Simulation summary

* clean (10$\bar{1}$0) surface of AlN, neutral In atom on Al's site, 1.23 nm² simulation cell: r²SCAN+rVV10 Bader charge of the In atom (in the top atomic layer) 1.47 e, Bader charge of the In atom (in the second atomic layer) 1.56 e, Bader charge of the In atom (in the third atomic layer) 1.53 e, Bader charge of the In atom (in the fourth atomic layer) 1.56 e, Bader charge of the In atom (in the sixth atomic layer) 1.56 e